Simulation summary

1. ordered ZnGeAs0.5P1.5 [C2], Zn-site vacancy (V_Zn): DD-RSH-CAM (remark: further charges may be stable) transition level ε(+1/+2) measured from the VBM 0.17 eV, transition level ε(+1/+2) measured down from the CBM 1.63 eV, transition level ε(0/+1) measured from the VBM 0.36 eV, donor ionization energy (0/+1) 1.43 eV, transition level ε(-2/0) measured from the VBM 0.42 eV, transition level ε(-2/0) measured down from the CBM 1.37 eV